We ran HSE06 ΔSCF on r²SCAN+rVV10 geometries on a surface C atom (bonded to 3 H, and to C of the adsorbate; 0.3 Å below the adsorbate-free surface's top heavy atom) beside reacted acetic acid (turned into C3H7O2 (with CH3 from the slab, on Si)) on amorphous SiO2 with 2.1 OSiMe3 and 2.1 OH per nm² (surface concentration Γ = 0.69 nm⁻²) (remark: its lab check passed, but had no case like this; one small patch, and a learned potential made the glass; the surface is metastable, as it has a lower form; other products may be lower) and found that its C 1s core-electron binding energy (CEBE) from the adsorbate-free substrate's vacuum level on a scale anchored to one measured line is 289.56 eV.